Task: estimate the RPBE result for La₄As₃N [Pm3̄m, no. 221] (remark: doubtful: the cell and its end members may not have kept one structure).
Answer: formation energy referenced to the Fm3̄m phases of LaN and LaAs 241.5 meV/atom